DFT results

LiZrIrSn (space group P4/nmm, tetragonal) was studied in PET-OMAD-S (machine-learned potential), where its energy relative to the ordered F-43m structure equals 292.6 meV per atom.
HfRuRhIn (space group P4/nmm) was studied in r²SCAN, where its energy relative to the ordered F-43m structure equals -10.95 meV per atom.
Within HSE12s, MgScRhPt (space group P42/mmc) (remark: doubtful: it includes the strain energy of another functional's geometry) is found to have an energy relative to the ordered F-43m structure of -11.52 meV per atom.
HfFeRhIn (space group P-42m, tetragonal) was studied in HSE06 (remark: doubtful: it includes the strain energy of another functional's geometry), where its energy relative to the ordered F-43m structure equals 19.15 meV per atom.
BeZrIrAl (space group P42/mmc) was studied in LDA (remark: doubtful: it includes the strain energy of another functional's geometry), where its energy relative to the ordered F-43m structure equals 133.7 meV per atom.
ZrRuFeSn (space group P4/nmm, tetragonal) was studied in SevenNet-l3i5 (machine-learned potential), where its energy relative to the ordered F-43m structure equals 141.5 meV per atom.
Within HISS, TiCoNiAl (space group P4<sub>2</sub>/mmc, tetragonal) (remark: doubtful: it includes the strain energy of another functional's geometry) is found to have an energy relative to the ordered F-43m structure of 452.2 meV per atom.
Within AM05, AuZnAs (space group P-43m, cubic) (remark: doubtful: it includes the strain energy of another functional's geometry) is found to have an energy relative to the ordered F-43m structure of 67.26 meV per atom.